When FeIrPt6 [I4/mmm] is calculated with r²SCAN, the size of the spin moment per iron atom with spin-orbit interaction included is 3.51 Bohr magnetons.